Calculated properties

* I$_{2}$RbTl in R-3m, rhombohedral: r2SCAN+rVV10 hole effective mass in the ab plane 2.9 m_e, m*$_{h}$,∥c 2.8 m_e
* Br$_{3}$KSe in P2$_{1}$/m, monoclinic: r2SCAN+rVV10 hole effective mass at 17° from the normal to the ab plane 2.1 m_e, hole effective mass along b 4.1 m_e, hole effective mass at 17° from the a axis 6.1 m_e
* SrScPuO$_{6}$ in P$\bar{3}$1c: r2SCAN meta-GGA hole effective mass in the ab plane 5.9 m_e, m*$_{h}$,∥c 2.4 m_e
* CdLiRbS$_{2}$ in C2/m, monoclinic: r2SCAN+rVV10 hole effective mass at 3° from the a axis 0.60 m_e, hole effective mass along b 2.2 m_e, hole effective mass at 3° from the normal to the ab plane 7.0 m_e
* Na$_{3}$O$_{8}$RhSc$_{3}$ in R-3m, rhombohedral: r2SCAN meta-GGA hole effective mass in the ab plane 3.2 m_e, m*$_{h}$,∥c 12 m_e
* AuFrPo in Pmma, orthorhombic: r2SCAN+rVV10 hole effective mass along b 0.56 m_e, m*$_{h}$,∥c 0.68 m_e, hole effective mass along a 0.76 m_e
* Al(OH)$_{2}$At·2H$_{2}$O in C2/c, monoclinic: r2SCAN+rVV10 m*$_{h}$,∥c 4.0 m_e, hole effective mass along b 6.1 m_e, hole effective mass perpendicular to the bc plane 14 m_e
* C$_{8}$H$_{10}$N$_{2}$O$_{3}$ in Cc, monoclinic: r2SCAN+rVV10 hole effective mass at 12° from the a* axis 3.0 m_e, hole effective mass along b 11 m_e, effective mass of holes at 12° to the c-axis 20 m_e
* Cl$_{9}$Cs$_{3}$HgMn$_{2}$ in R-3m, rhombohedral: r2SCAN+U+rVV10 hole effective mass in the ab plane 4.0 m_e, m*$_{h}$,∥c 11 m_e
* Cs3SrCd2Cl9 in P-3m1: r2SCAN+rVV10 hole effective mass in the ab plane 1.3 m_e, m*$_{h}$,∥c 1.9 m_e
* yttrium oxide iodide in P4/nmm, tetragonal: r2SCAN+rVV10 hole effective mass in the ab plane 0.51 m_e, m*$_{h}$,∥c 2.9 m_e
* CuF$_{6}$HPb in P-1, triclinic: r2SCAN meta-GGA hole mass m$_{h}$ at 19 degrees from [1−1−1] 1.7 m_e, hole mass m$_{h}$ at 20 degrees from [111] 2.6 m_e, hole effective mass m$_{h}$* at 23° from [010] 11 m_e
* Li2BaSiO4 in P63cm: r2SCAN meta-GGA hole effective mass in the ab plane 2.4 m_e, m*$_{h}$,∥c 21 m_e
* Li2Pb2O3 in P21/c: r2SCAN+rVV10 hole effective mass at 11° from the a* axis 1.1 m_e, hole effective mass along b 2.3 m_e, effective mass of holes at 11° to the c-axis 26 m_e
* C$_{9}$H$_{12}$O$_{4}$ in P-1, triclinic: r2SCAN+rVV10 hole effective mass along a 2.9 m_e, effective mass of holes at 6° to the c-axis 5.0 m_e
* CaF$_{4}$Nd$_{2}$S$_{2}$ in I4/mmm, tetragonal: r2SCAN meta-GGA hole effective mass in the ab plane 0.42 m_e
* Br$_{7}$Cu$_{7}$P$_{12}$S$_{9}$ in P6$_{3}$mc, hexagonal: r2SCAN meta-GGA hole effective mass in the ab plane 5.4 m_e, m*$_{h}$,∥c 1.7 m_e
* NiO$_{8}$Se$_{2}$Sr in R-3, rhombohedral: r2SCAN+U hole effective mass in the ab plane 3.1 m_e, m*$_{h}$,∥c 16 m_e
* Ac$_{3}$Cs$_{4}$PmS$_{8}$ in R-3m, rhombohedral: r2SCAN+rVV10 hole effective mass in the ab plane 1.8 m_e, m*$_{h}$,∥c 2.4 m_e
* Li3Ga(BO3)2 in P-1: r2SCAN meta-GGA hole effective mass at 7° from the a* axis 3.8 m_e, hole effective mass m$_{h}$* at 7° from the b* axis 15 m_e
* AgNb13O33 in C2: r2SCAN meta-GGA hole effective mass along b 1.5 m_e, hole effective mass along a 45 m_e
* AgCl$_{6}$CoRb in C2, monoclinic: r2SCAN+U+rVV10 hole effective mass along a 4.3 m_e, hole effective mass along b 4.4 m_e
* C$_{7}$H$_{12}$Cl$_{6}$N$_{6}$O$_{6}$ in C2, monoclinic: r2SCAN+rVV10 m*$_{h}$,∥c 1.6 m_e
* Br$_{9}$Cs$_{3}$HgMn$_{2}$ in R3m, rhombohedral: r2SCAN+U+rVV10 hole effective mass in the ab plane 1.2 m_e